Relaxed structures from a DFT study of the reaction O-H* + TiCl4 → O-TiCl3* + HCl (first ligand exchange) on hydroxylated α-Al2O3(1-102), with 4.1 terminal OH and 4.1 bridging OH per nm²

They can include metastable forms, forms that only their symmetry keeps from distorting, and reference structures, such as a clean host or a free molecule. Many lattices were held, and may come from another functional. Learned potentials proposed many of the starting structures, and made any amorphous part.

A slab (60 Al, 4 Cl, 20 H, 100 O and 1 Ti atoms), relaxed in r2SCAN+rVV10 with the first 65 atoms held:
185
Lattice="10.7983 0 0 0.6738 11.2722 0 0 0 30" pbc="T T F"
H 9.309 0.597 6
H 5.128 2.852 6.002
H 0.938 5.106 6
H 7.551 7.364 6.001
H 3.372 9.616 6.002
O 9.184 0.006 6.743
O 5 2.26 6.744
O 0.815 4.515 6.743
O 7.428 6.771 6.744
O 3.245 9.024 6.744
H 6.199 1.309 7.363
H 2.016 3.564 7.362
H 8.631 5.818 7.363
H 4.444 8.073 7.362
H 11.059 10.328 7.363
O 6.59 0.655 8.027
O 2.406 2.909 8.026
O 9.019 5.164 8.027
O 4.834 7.418 8.027
O 0.65 9.673 8.026
O 1.939 0.255 8.116
O 8.552 2.51 8.116
O 4.368 4.764 8.116
O 10.981 7.018 8.116
O 6.796 9.273 8.116
Al 8.48 0.653 8.254
Al 4.296 2.907 8.255
Al 10.91 5.162 8.255
Al 6.725 7.416 8.255
Al 2.541 9.671 8.255
Al 1.013 1.689 8.575
Al 7.627 3.944 8.575
Al 3.443 6.198 8.575
Al 10.056 8.452 8.575
Al 5.872 10.707 8.576
O 10.252 0.896 9.113
O 4.387 1.123 9.067
O 6.068 3.15 9.114
O 0.202 3.378 9.067
O 1.883 5.405 9.114
O 6.816 5.633 9.067
O 8.497 7.659 9.114
O 2.631 7.887 9.067
O 4.312 9.914 9.114
O 9.245 10.141 9.067
Al 2.867 0.288 9.807
Al 9.481 2.543 9.807
Al 5.297 4.797 9.807
Al 1.112 7.052 9.807
Al 7.726 9.306 9.807
Al 6.195 1.466 9.877
Al 2.01 3.721 9.877
Al 8.624 5.976 9.878
Al 4.439 8.23 9.877
Al 11.053 10.484 9.877
O 7.992 1.322 10.22
O 1.82 1.793 10.235
O 3.807 3.576 10.22
O 8.433 4.047 10.235
O 10.421 5.831 10.22
O 4.249 6.301 10.235
O 6.236 8.085 10.22
O 10.862 8.556 10.235
O 2.051 10.34 10.22
O 6.678 10.811 10.236
O 10.091 2.151 11.542
O 5.915 4.408 11.536
O 1.724 6.663 11.536
O 8.342 8.917 11.537
O 4.153 11.173 11.534
O 5.494 1.723 11.556
O 1.304 3.974 11.558
O 7.924 6.228 11.558
O 3.736 8.485 11.554
O 10.35 10.739 11.562
Al 8.59 0.931 11.905
Al 1.1 2.062 11.931
Al 4.403 3.181 11.902
Al 7.725 4.311 11.934
Al 11.014 5.432 11.902
Al 3.535 6.566 11.928
Al 6.836 7.685 11.9
Al 10.15 8.821 11.929
Al 2.647 9.943 11.9
Al 5.963 11.079 11.928
O 7.097 0.095 12.626
O 1.229 0.347 12.61
O 2.908 2.35 12.625
O 7.85 2.601 12.622
O 9.526 4.598 12.635
O 3.661 4.855 12.604
O 5.344 6.856 12.624
O 10.272 7.11 12.609
O 1.154 9.114 12.635
O 6.092 9.364 12.604
Al 3.034 0.642 13.303
Al 6.352 1.771 13.335
Al 9.65 2.89 13.34
Al 2.168 4.026 13.334
Al 5.476 5.142 13.305
Al 8.782 6.273 13.343
Al 1.282 7.393 13.305
Al 4.602 8.53 13.328
Al 7.896 9.653 13.302
Al 11.209 10.79 13.337
O 4.843 0.54 13.692
O 9.45 0.971 13.7
O 0.661 2.794 13.711
O 5.261 3.228 13.674
O 7.285 5.043 13.707
O 1.076 5.481 13.678
O 3.093 7.306 13.693
O 7.696 7.737 13.678
O 9.706 9.564 13.711
O 3.512 9.991 13.669
O 2.318 0.903 14.998
O 6.942 1.371 15.014
O 2.762 3.637 15.011
O 4.755 5.415 14.989
O 9.383 5.883 15.022
O 0.566 7.667 14.992
O 5.195 8.141 15.011
O 7.184 9.92 14.992
O 1.02 10.4 15.031
O 8.967 3.141 15.056
Al 2.844 10.244 15.349
Al 5.456 0.145 15.415
Al 8.742 1.257 15.383
Al 1.27 2.423 15.445
Al 4.553 3.496 15.352
Al 0.375 5.724 15.366
Al 3.709 6.913 15.421
Al 6.99 7.983 15.357
Al 10.299 9.135 15.426
Al 7.915 4.639 15.45
O 4.68 1.798 16.104
O 0.509 4.053 16.149
O 2.188 6.086 16.141
O 7.119 6.309 16.123
O 2.936 8.563 16.117
O 4.614 10.586 16.149
O 10.556 1.544 16.218
O 6.363 3.823 16.157
O 8.792 8.336 16.166
O 9.556 10.824 16.168
Al 1.382 7.754 16.649
Al 3.128 1.011 16.657
Al 5.563 5.513 16.65
Al 7.972 10.021 16.65
Al 9.782 3.257 16.84
Al 11.38 11.035 16.834
Al 6.401 2.046 16.951
Al 2.286 4.315 16.984
Al 8.89 6.543 16.99
Al 4.709 8.794 16.976
O 6.371 0.182 17.112
O 2.21 2.45 17.108
O 8.793 4.707 17.125
O 4.633 6.947 17.109
O 11.246 9.193 17.107
O 8.28 2.026 17.187
O 4.172 4.295 17.189
O 10.788 6.547 17.202
O 6.594 8.8 17.202
O 2.43 11.059 17.214
H 8.506 1.427 17.916
H 4.564 3.641 17.866
H 0.434 5.909 17.873
H 7 8.148 17.871
H 2.868 10.381 17.868
O 5.722 2.691 18.473
O 1.662 5.07 18.475
O 8.193 7.237 18.485
O 3.994 9.498 18.454
O 10.124 0.052 18.634
H 10.663 10.381 18.847
Cl 10.345 2.909 19.14
H 5.536 2.113 19.215
H 1.442 4.505 19.22
H 3.813 8.99 19.247
H 8.075 6.677 19.255
Ti 0.341 0.815 20.143
Cl 2.405 1.582 20.235
Cl 1.512 9.962 20.678
Cl 10.054 1.298 21.972

A slab (60 Al, 4 Cl, 20 H, 100 O and 1 Ti atoms), relaxed in r2SCAN+rVV10 with the first 65 atoms held:
185
Lattice="10.7983 0 0 0.6738 11.2722 0 0 0 30" pbc="T T F"
H 9.309 0.597 6
H 5.128 2.852 6.002
H 0.938 5.106 6
H 7.551 7.364 6.001
H 3.372 9.616 6.002
O 9.184 0.006 6.743
O 5 2.26 6.744
O 0.815 4.515 6.743
O 7.428 6.771 6.744
O 3.245 9.024 6.744
H 6.199 1.309 7.363
H 2.016 3.564 7.362
H 8.631 5.818 7.363
H 4.444 8.073 7.362
H 11.059 10.328 7.363
O 6.59 0.655 8.027
O 2.406 2.909 8.026
O 9.019 5.164 8.027
O 4.834 7.418 8.027
O 0.65 9.673 8.026
O 1.939 0.255 8.116
O 8.552 2.51 8.116
O 4.368 4.764 8.116
O 10.981 7.018 8.116
O 6.796 9.273 8.116
Al 8.48 0.653 8.254
Al 4.296 2.907 8.255
Al 10.91 5.162 8.255
Al 6.725 7.416 8.255
Al 2.541 9.671 8.255
Al 1.013 1.689 8.575
Al 7.627 3.944 8.575
Al 3.443 6.198 8.575
Al 10.056 8.452 8.575
Al 5.872 10.707 8.576
O 10.252 0.896 9.113
O 4.387 1.123 9.067
O 6.068 3.15 9.114
O 0.202 3.378 9.067
O 1.883 5.405 9.114
O 6.816 5.633 9.067
O 8.497 7.659 9.114
O 2.631 7.887 9.067
O 4.312 9.914 9.114
O 9.245 10.141 9.067
Al 2.867 0.288 9.807
Al 9.481 2.543 9.807
Al 5.297 4.797 9.807
Al 1.112 7.052 9.807
Al 7.726 9.306 9.807
Al 6.195 1.466 9.877
Al 2.01 3.721 9.877
Al 8.624 5.976 9.878
Al 4.439 8.23 9.877
Al 11.053 10.484 9.877
O 7.992 1.322 10.22
O 1.82 1.793 10.235
O 3.807 3.576 10.22
O 8.433 4.047 10.235
O 10.421 5.831 10.22
O 4.249 6.301 10.235
O 6.236 8.085 10.22
O 10.862 8.556 10.235
O 2.051 10.34 10.22
O 6.678 10.811 10.236
O 10.091 2.151 11.542
O 5.914 4.408 11.536
O 1.725 6.664 11.536
O 8.342 8.918 11.536
O 4.153 11.174 11.534
O 5.493 1.723 11.556
O 1.304 3.975 11.557
O 7.923 6.228 11.558
O 3.737 8.486 11.554
O 10.349 10.74 11.562
Al 8.59 0.932 11.905
Al 1.1 2.063 11.93
Al 4.402 3.182 11.901
Al 7.726 4.312 11.934
Al 11.014 5.433 11.902
Al 3.535 6.567 11.929
Al 6.835 7.686 11.9
Al 10.151 8.822 11.929
Al 2.647 9.944 11.9
Al 5.963 11.079 11.927
O 7.097 0.096 12.626
O 1.229 0.348 12.61
O 2.908 2.352 12.625
O 7.85 2.602 12.621
O 9.526 4.599 12.635
O 3.661 4.856 12.604
O 5.344 6.857 12.625
O 10.272 7.111 12.608
O 1.154 9.115 12.634
O 6.092 9.365 12.604
Al 3.034 0.643 13.302
Al 6.352 1.772 13.334
Al 9.651 2.891 13.339
Al 2.168 4.027 13.334
Al 5.476 5.143 13.304
Al 8.782 6.274 13.342
Al 1.283 7.394 13.305
Al 4.602 8.532 13.327
Al 7.895 9.654 13.301
Al 11.209 10.792 13.336
O 4.843 0.542 13.691
O 9.451 0.973 13.699
O 0.661 2.796 13.709
O 5.262 3.229 13.674
O 7.285 5.044 13.707
O 1.076 5.483 13.676
O 3.093 7.308 13.693
O 7.696 7.738 13.677
O 9.705 9.565 13.709
O 3.512 9.992 13.669
O 2.318 0.906 14.996
O 6.942 1.372 15.012
O 2.762 3.639 15.01
O 4.755 5.417 14.988
O 9.382 5.886 15.02
O 0.565 7.669 14.99
O 5.195 8.143 15.011
O 7.183 9.921 14.992
O 1.02 10.402 15.028
O 8.966 3.142 15.053
Al 2.843 10.246 15.348
Al 5.456 0.147 15.414
Al 8.742 1.259 15.382
Al 1.269 2.425 15.444
Al 4.554 3.498 15.351
Al 7.915 4.641 15.449
Al 0.375 5.726 15.364
Al 3.709 6.915 15.42
Al 6.99 7.985 15.356
Al 10.298 9.138 15.425
O 4.68 1.801 16.102
O 0.509 4.055 16.146
O 2.188 6.088 16.138
O 7.119 6.312 16.122
O 2.935 8.565 16.114
O 4.615 10.589 16.149
O 10.556 1.547 16.216
O 6.363 3.826 16.158
O 8.791 8.338 16.165
O 9.556 10.826 16.167
Al 5.563 5.516 16.65
Al 1.381 7.756 16.646
Al 3.128 1.014 16.655
Al 7.971 10.023 16.65
Al 9.782 3.26 16.838
Al 11.38 11.038 16.831
Al 6.402 2.048 16.95
Al 2.286 4.317 16.981
Al 8.891 6.546 16.987
Al 4.709 8.797 16.975
O 6.371 0.184 17.111
O 2.21 2.452 17.107
O 8.793 4.709 17.122
O 4.632 6.95 17.109
O 11.246 9.195 17.104
O 8.28 2.029 17.184
O 4.172 4.297 17.187
O 10.79 6.549 17.198
O 6.594 8.804 17.204
O 2.43 11.06 17.209
H 8.505 1.43 17.914
H 4.563 3.643 17.864
H 0.437 5.91 17.869
H 6.998 8.15 17.872
H 2.87 10.382 17.863
O 5.722 2.689 18.473
O 1.662 5.072 18.472
O 8.199 7.238 18.484
O 3.987 9.5 18.452
O 10.124 0.056 18.631
H 10.663 10.384 18.845
Cl 10.341 2.914 19.138
H 5.533 2.102 19.208
H 1.436 4.504 19.212
H 3.787 8.985 19.236
H 8.095 6.675 19.255
Ti 0.33 0.818 20.146
Cl 2.393 1.587 20.246
Cl 1.498 9.965 20.684
Cl 10.027 1.299 21.967

A slab (60 Al, 4 Cl, 20 H, 100 O and 1 Ti atoms), relaxed in r2SCAN+rVV10 with the first 65 atoms held:
185
Lattice="10.7983 0 0 0.6738 11.2722 0 0 0 30" pbc="T T F"
H 9.309 0.597 6
H 5.128 2.852 6.002
H 0.938 5.106 6
H 7.551 7.364 6.001
H 3.372 9.616 6.002
O 9.184 0.006 6.743
O 5 2.26 6.744
O 0.815 4.515 6.743
O 7.428 6.771 6.744
O 3.245 9.024 6.744
H 6.199 1.309 7.363
H 2.016 3.564 7.362
H 8.631 5.818 7.363
H 4.444 8.073 7.362
H 11.059 10.328 7.363
O 6.59 0.655 8.027
O 2.406 2.909 8.026
O 9.019 5.164 8.027
O 4.834 7.418 8.027
O 0.65 9.673 8.026
O 1.939 0.255 8.116
O 8.552 2.51 8.116
O 4.368 4.764 8.116
O 10.981 7.018 8.116
O 6.796 9.273 8.116
Al 8.48 0.653 8.254
Al 4.296 2.907 8.255
Al 10.91 5.162 8.255
Al 6.725 7.416 8.255
Al 2.541 9.671 8.255
Al 1.013 1.689 8.575
Al 7.627 3.944 8.575
Al 3.443 6.198 8.575
Al 10.056 8.452 8.575
Al 5.872 10.707 8.576
O 10.252 0.896 9.113
O 4.387 1.123 9.067
O 6.068 3.15 9.114
O 0.202 3.378 9.067
O 1.883 5.405 9.114
O 6.816 5.633 9.067
O 8.497 7.659 9.114
O 2.631 7.887 9.067
O 4.312 9.914 9.114
O 9.245 10.141 9.067
Al 2.867 0.288 9.807
Al 9.481 2.543 9.807
Al 5.297 4.797 9.807
Al 1.112 7.052 9.807
Al 7.726 9.306 9.807
Al 6.195 1.466 9.877
Al 2.01 3.721 9.877
Al 8.624 5.976 9.878
Al 4.439 8.23 9.877
Al 11.053 10.484 9.877
O 7.992 1.322 10.22
O 1.82 1.793 10.235
O 3.807 3.576 10.22
O 8.433 4.047 10.235
O 10.421 5.831 10.22
O 4.249 6.301 10.235
O 6.236 8.085 10.22
O 10.862 8.556 10.235
O 2.051 10.34 10.22
O 6.678 10.811 10.236
O 10.091 2.152 11.543
O 5.914 4.408 11.536
O 1.725 6.663 11.536
O 8.342 8.918 11.537
O 4.153 11.174 11.534
O 5.493 1.723 11.556
O 1.304 3.974 11.557
O 7.924 6.228 11.559
O 3.737 8.485 11.555
O 10.35 10.74 11.562
Al 8.59 0.932 11.905
Al 1.1 2.062 11.931
Al 4.402 3.181 11.901
Al 7.725 4.312 11.933
Al 11.014 5.432 11.902
Al 3.535 6.566 11.928
Al 6.835 7.686 11.899
Al 10.151 8.821 11.929
Al 2.647 9.943 11.9
Al 5.963 11.079 11.927
O 7.097 0.095 12.625
O 1.229 0.347 12.61
O 2.908 2.351 12.625
O 7.85 2.602 12.621
O 9.526 4.598 12.635
O 3.661 4.856 12.604
O 5.344 6.857 12.624
O 10.272 7.111 12.608
O 1.154 9.114 12.634
O 6.092 9.365 12.603
Al 3.034 0.641 13.303
Al 6.352 1.771 13.333
Al 9.651 2.891 13.338
Al 2.169 4.026 13.334
Al 5.476 5.143 13.304
Al 8.782 6.274 13.342
Al 1.283 7.394 13.304
Al 4.601 8.531 13.327
Al 7.896 9.654 13.3
Al 11.209 10.791 13.336
O 4.843 0.541 13.691
O 9.45 0.972 13.698
O 0.661 2.795 13.71
O 5.262 3.229 13.674
O 7.285 5.044 13.706
O 1.077 5.482 13.676
O 3.093 7.307 13.692
O 7.696 7.738 13.677
O 9.706 9.565 13.709
O 3.512 9.992 13.669
O 2.318 0.904 14.997
O 6.942 1.373 15.012
O 2.762 3.638 15.01
O 4.755 5.417 14.988
O 9.383 5.884 15.021
O 0.566 7.668 14.99
O 5.195 8.142 15.01
O 7.184 9.921 14.99
O 1.02 10.401 15.029
O 8.968 3.142 15.054
Al 2.843 10.244 15.349
Al 5.457 0.145 15.414
Al 8.742 1.259 15.381
Al 1.27 2.423 15.444
Al 4.554 3.497 15.351
Al 7.916 4.64 15.449
Al 0.376 5.726 15.364
Al 3.709 6.915 15.42
Al 6.989 7.985 15.356
Al 10.3 9.136 15.424
O 4.681 1.8 16.101
O 0.509 4.054 16.147
O 2.188 6.087 16.138
O 7.12 6.31 16.121
O 2.936 8.564 16.116
O 4.614 10.589 16.149
O 10.556 1.545 16.216
O 6.364 3.825 16.156
O 8.792 8.337 16.163
O 9.557 10.826 16.165
Al 5.564 5.514 16.648
Al 1.382 7.755 16.647
Al 7.973 10.022 16.648
Al 3.13 1.011 16.656
Al 9.782 3.258 16.838
Al 11.377 11.037 16.833
Al 6.403 2.048 16.948
Al 2.286 4.316 16.98
Al 8.889 6.545 16.986
Al 4.71 8.796 16.976
O 6.373 0.184 17.109
O 2.211 2.45 17.107
O 8.793 4.708 17.123
O 4.633 6.948 17.108
O 11.246 9.193 17.105
O 8.28 2.028 17.184
O 4.172 4.296 17.185
O 10.788 6.549 17.199
O 6.595 8.803 17.2
O 2.428 11.058 17.211
H 8.506 1.43 17.913
H 4.562 3.643 17.862
H 0.432 5.911 17.869
H 7.001 8.15 17.868
H 2.858 10.385 17.867
O 5.724 2.69 18.471
O 1.663 5.072 18.471
O 8.192 7.242 18.481
O 3.998 9.493 18.456
O 10.117 0.054 18.633
H 10.66 10.382 18.847
Cl 10.346 2.908 19.141
H 5.534 2.103 19.206
H 1.447 4.505 19.215
H 8.083 6.697 19.261
H 3.843 8.984 19.253
Ti 0.322 0.814 20.153
Cl 2.393 1.558 20.252
Cl 1.476 9.957 20.69
Cl 10.018 1.3 21.972

A slab (60 Al, 4 Cl, 20 H, 100 O and 1 Ti atoms), relaxed in r2SCAN+rVV10 with the first 65 atoms held:
185
Lattice="10.7983 0 0 0.6738 11.2722 0 0 0 30" pbc="T T F"
H 9.309 0.597 6
H 5.128 2.852 6.002
H 0.938 5.106 6
H 7.551 7.364 6.001
H 3.372 9.616 6.002
O 9.184 0.006 6.743
O 5 2.26 6.744
O 0.815 4.515 6.743
O 7.428 6.771 6.744
O 3.245 9.024 6.744
H 6.199 1.309 7.363
H 2.016 3.564 7.362
H 8.631 5.818 7.363
H 4.444 8.073 7.362
H 11.059 10.328 7.363
O 6.59 0.655 8.027
O 2.406 2.909 8.026
O 9.019 5.164 8.027
O 4.834 7.418 8.027
O 0.65 9.673 8.026
O 1.938 0.255 8.116
O 8.552 2.51 8.116
O 4.368 4.764 8.116
O 10.981 7.018 8.116
O 6.796 9.273 8.116
Al 8.48 0.653 8.254
Al 4.296 2.907 8.255
Al 10.91 5.162 8.255
Al 6.725 7.416 8.255
Al 2.541 9.671 8.254
Al 1.013 1.689 8.575
Al 7.627 3.944 8.575
Al 3.443 6.198 8.575
Al 10.056 8.452 8.575
Al 5.872 10.707 8.576
O 10.252 0.896 9.113
O 4.387 1.123 9.067
O 6.068 3.15 9.114
O 0.202 3.378 9.067
O 1.883 5.405 9.114
O 6.816 5.632 9.067
O 8.497 7.659 9.114
O 2.631 7.887 9.067
O 4.312 9.914 9.114
O 9.245 10.141 9.067
Al 2.867 0.288 9.807
Al 9.481 2.543 9.807
Al 5.297 4.797 9.807
Al 1.112 7.052 9.807
Al 7.726 9.306 9.807
Al 6.195 1.466 9.877
Al 2.01 3.721 9.877
Al 8.624 5.976 9.878
Al 4.439 8.23 9.877
Al 11.053 10.484 9.877
O 7.992 1.322 10.22
O 1.82 1.793 10.235
O 3.807 3.576 10.22
O 8.433 4.047 10.235
O 10.421 5.831 10.22
O 4.249 6.301 10.235
O 6.236 8.085 10.22
O 10.862 8.556 10.235
O 2.051 10.34 10.22
O 6.678 10.811 10.236
O 10.097 2.154 11.537
O 5.909 4.41 11.534
O 1.722 6.661 11.542
O 8.344 8.917 11.536
O 4.154 11.172 11.536
O 5.492 1.722 11.555
O 1.307 3.976 11.561
O 7.922 6.232 11.556
O 3.733 8.484 11.557
O 10.352 10.737 11.558
Al 8.591 0.923 11.899
Al 1.108 2.058 11.929
Al 4.403 3.179 11.9
Al 7.718 4.316 11.927
Al 11.019 5.44 11.905
Al 3.529 6.571 11.93
Al 6.832 7.691 11.901
Al 10.154 8.821 11.933
Al 2.644 9.941 11.903
Al 5.964 11.076 11.929
O 7.099 0.094 12.625
O 1.229 0.347 12.608
O 2.91 2.351 12.634
O 7.847 2.602 12.604
O 9.526 4.604 12.626
O 3.658 4.856 12.609
O 5.337 6.86 12.625
O 10.279 7.11 12.621
O 1.157 9.108 12.635
O 6.09 9.365 12.604
Al 3.038 0.631 13.305
Al 6.357 1.768 13.328
Al 9.651 2.89 13.301
Al 2.166 4.028 13.336
Al 5.463 5.151 13.301
Al 8.781 6.281 13.334
Al 1.281 7.4 13.338
Al 4.597 8.536 13.334
Al 7.905 9.652 13.304
Al 11.211 10.783 13.343
O 4.849 0.544 13.693
O 9.451 0.974 13.677
O 0.662 2.802 13.709
O 5.267 3.228 13.669
O 7.272 5.05 13.691
O 1.081 5.481 13.698
O 3.09 7.305 13.709
O 7.691 7.738 13.674
O 9.714 9.553 13.707
O 3.505 9.991 13.677
O 2.321 0.905 14.991
O 6.95 1.379 15.012
O 8.938 3.158 14.992
O 2.775 3.637 15.028
O 4.747 5.414 14.995
O 9.371 5.881 15.013
O 5.191 8.147 15.011
O 7.184 9.925 14.989
O 1.013 10.394 15.021
O 0.598 7.651 15.053
Al 4.598 3.482 15.348
Al 5.464 0.15 15.421
Al 8.745 1.222 15.357
Al 1.256 2.374 15.425
Al 7.885 4.655 15.414
Al 0.373 5.767 15.381
Al 3.699 6.933 15.444
Al 6.983 8.007 15.351
Al 10.344 9.149 15.449
Al 2.805 10.235 15.364
O 4.69 1.801 16.114
O 6.37 3.825 16.148
O 7.11 6.309 16.102
O 2.939 8.563 16.146
O 4.617 10.596 16.139
O 9.548 10.82 16.122
O 10.547 1.574 16.163
O 0.513 4.063 16.166
O 2.187 6.055 16.216
O 8.792 8.334 16.157
Al 3.137 0.992 16.647
Al 9.728 3.259 16.649
Al 5.558 5.521 16.654
Al 7.992 10.023 16.651
Al 2.337 4.274 16.832
Al 1.412 7.768 16.836
Al 8.83 6.556 16.949
Al 6.463 2.032 16.974
Al 4.715 8.824 16.982
Al 11.32 11.054 16.986
O 6.387 0.185 17.109
O 2.203 2.431 17.106
O 8.801 4.692 17.111
O 4.639 6.959 17.108
O 11.222 9.217 17.121
O 8.348 2.039 17.203
O 4.185 4.296 17.208
O 10.708 6.536 17.183
O 6.601 8.805 17.188
O 2.421 11.056 17.199
H 8.749 1.388 17.873
H 4.625 3.618 17.863
H 10.935 5.938 17.912
H 6.992 8.15 17.864
H 2.863 10.418 17.87
O 9.956 0.473 18.483
O 5.743 2.737 18.452
O 8.15 7.196 18.472
O 4.092 9.579 18.473
O 1.753 4.564 18.63
H 1.622 3.62 18.845
Cl 1.962 7.425 19.139
H 5.544 2.223 19.237
H 7.972 6.613 19.212
H 3.879 9.014 19.219
H 10.553 11.194 19.264
Ti 2.739 5.332 20.154
Cl 4.798 6.111 20.271
Cl 3.246 3.209 20.691
Cl 1.607 5.8 21.958

A slab (60 Al, 4 Cl, 20 H, 100 O and 1 Ti atoms), relaxed in r2SCAN+rVV10 with the first 65 atoms held:
185
Lattice="10.7983 0 0 0.6738 11.2722 0 0 0 30" pbc="T T F"
H 9.309 0.597 6
H 5.128 2.852 6.002
H 0.938 5.106 6
H 7.551 7.364 6.001
H 3.372 9.616 6.002
O 9.184 0.006 6.743
O 5 2.26 6.744
O 0.815 4.515 6.743
O 7.428 6.771 6.744
O 3.245 9.024 6.744
H 6.199 1.309 7.363
H 2.016 3.564 7.362
H 8.631 5.818 7.363
H 4.444 8.073 7.362
H 11.059 10.328 7.363
O 6.59 0.655 8.027
O 2.406 2.909 8.026
O 9.019 5.164 8.027
O 4.834 7.418 8.027
O 0.65 9.673 8.026
O 1.939 0.255 8.116
O 8.552 2.51 8.116
O 4.368 4.764 8.116
O 10.981 7.018 8.116
O 6.796 9.273 8.116
Al 8.48 0.653 8.254
Al 4.296 2.907 8.255
Al 10.91 5.162 8.255
Al 6.725 7.416 8.255
Al 2.541 9.671 8.255
Al 1.013 1.689 8.575
Al 7.627 3.944 8.575
Al 3.443 6.198 8.575
Al 10.056 8.452 8.575
Al 5.872 10.707 8.576
O 10.252 0.896 9.113
O 4.387 1.123 9.067
O 6.068 3.15 9.114
O 0.202 3.378 9.067
O 1.883 5.405 9.114
O 6.816 5.633 9.067
O 8.497 7.659 9.114
O 2.631 7.887 9.067
O 4.312 9.914 9.114
O 9.245 10.141 9.067
Al 2.867 0.288 9.807
Al 9.481 2.543 9.807
Al 5.297 4.797 9.807
Al 1.112 7.052 9.807
Al 7.726 9.306 9.807
Al 6.195 1.466 9.877
Al 2.01 3.721 9.877
Al 8.624 5.976 9.878
Al 4.439 8.23 9.877
Al 11.053 10.484 9.877
O 7.992 1.322 10.22
O 1.82 1.793 10.235
O 3.807 3.576 10.22
O 8.433 4.047 10.235
O 10.421 5.831 10.22
O 4.249 6.301 10.235
O 6.236 8.085 10.22
O 10.862 8.556 10.235
O 2.051 10.34 10.22
O 6.678 10.811 10.236
O 10.095 2.15 11.536
O 5.911 4.403 11.537
O 1.725 6.665 11.533
O 8.335 8.925 11.542
O 4.155 11.172 11.537
O 5.493 1.715 11.559
O 1.309 3.977 11.553
O 7.92 6.24 11.558
O 3.739 8.487 11.558
O 10.349 10.737 11.56
Al 8.588 0.923 11.905
Al 1.11 2.058 11.93
Al 4.405 3.175 11.898
Al 7.722 4.313 11.931
Al 11.015 5.435 11.899
Al 3.534 6.568 11.928
Al 6.834 7.701 11.905
Al 10.144 8.828 11.928
Al 2.65 9.945 11.904
Al 5.963 11.075 11.926
O 7.095 0.095 12.65
O 1.235 0.347 12.616
O 2.917 2.346 12.623
O 7.839 2.594 12.609
O 9.523 4.603 12.614
O 3.665 4.852 12.603
O 5.342 6.859 12.624
O 10.273 7.117 12.604
O 1.155 9.115 12.632
O 6.093 9.375 12.629
Al 3.035 0.639 13.318
Al 6.358 1.76 13.339
Al 9.661 2.887 13.297
Al 2.165 4.028 13.325
Al 5.466 5.144 13.301
Al 8.779 6.294 13.324
Al 1.279 7.4 13.306
Al 4.597 8.53 13.338
Al 7.894 9.659 13.346
Al 11.214 10.787 13.341
O 4.851 0.543 13.7
O 9.443 0.966 13.682
O 0.674 2.79 13.686
O 5.274 3.215 13.687
O 7.273 5.058 13.687
O 1.075 5.486 13.671
O 3.089 7.298 13.691
O 7.691 7.758 13.693
O 9.706 9.559 13.712
O 3.52 9.995 13.681
O 8.938 3.17 14.948
O 2.386 0.902 15.028
O 2.764 3.635 14.998
O 4.742 5.394 14.991
O 9.375 5.89 14.994
O 0.563 7.662 15.002
O 5.194 8.131 15.008
O 1.03 10.398 15.018
O 6.937 1.33 15.072
O 7.206 9.947 15.093
Al 5.414 0.125 15.403
Al 8.782 1.221 15.394
Al 1.312 2.39 15.416
Al 4.54 3.472 15.352
Al 7.92 4.683 15.398
Al 0.359 5.744 15.352
Al 3.693 6.902 15.417
Al 6.982 8.011 15.385
Al 10.301 9.139 15.434
Al 2.857 10.273 15.375
O 10.596 1.551 16.108
O 0.484 4.06 16.1
O 7.12 6.312 16.103
O 2.934 8.555 16.095
O 9.561 10.802 16.144
O 4.749 1.803 16.168
O 6.376 3.859 16.153
O 2.161 6.079 16.162
O 8.795 8.301 16.185
O 4.652 10.572 16.193
Al 9.721 3.238 16.624
Al 5.572 5.525 16.632
Al 1.379 7.769 16.672
Al 3.164 1.016 16.829
Al 6.611 2.133 16.801
Al 8.067 9.934 16.829
Al 11.392 11.036 16.831
Al 2.216 4.309 16.963
Al 8.859 6.522 17.009
Al 4.662 8.755 16.992
O 8.407 2.021 17.107
O 2.171 2.473 17.082
O 8.81 4.68 17.082
O 4.609 6.912 17.086
O 11.247 9.207 17.108
O 4.147 4.287 17.196
O 10.752 6.563 17.233
O 6.543 8.765 17.228
O 2.42 11.021 17.178
O 6.382 0.176 17.339
H 4.388 3.644 17.886
H 0.358 5.898 17.887
H 6.922 8.072 17.881
H 2.813 10.329 17.852
H 9.355 1.123 18.15
O 3.751 9.261 18.44
O 10.134 0.551 18.453
O 1.547 4.958 18.481
O 7.947 6.973 18.474
O 6.13 2.408 18.553
H 6.794 2.911 19.044
Cl 3.811 0.983 19.061
Cl 8.653 9.897 19.063
H 10.427 11.201 19.096
Ti 6.182 0.435 19.22
H 1.444 4.394 19.249
H 8.358 7.271 19.287
H 4.176 9.486 19.273
Cl 7.599 1.369 20.72
Cl 6.01 10.201 20.697
